Calculated properties

crystal	space group	system	functional	remark	result
HfNbC	Cm	-	vdW-DF2	-	density of states within about 0.4 eV of the Fermi level 0.715 states/eV per atom
L12 AgCu3	#221	-	EAM (force field)	without LO-TO splitting	highest zone-center phonon frequency 233 cm-1
SrVSi2O7	P21/m	Al substituting for V, 1 in 4	r2SCAN+rVV10	-	net spin moment of the cell 2 μB; largest spin moment on one atom 0.544 μB
Y2Pd2Au(100) surface	#127	11.1 Å film	DFT-r2SCAN	-	mean distance to the nearest neighbour 2.831 Å; distance between the film's outermost nuclei 10.31 Å; shortest distance between two atoms 2.703 Å